crystal	theory	VBO (HfO2 relative to HfZrO4) [eV]	CBO (HfO2 relative to HfZrO4) [eV]
tetragonal HfO2(001)/monoclinic HfZrO4(001) [ferroelectric hafnia (100)] interface	r2SCAN+rVV10 with HSE06 band edges	-0.279	0.306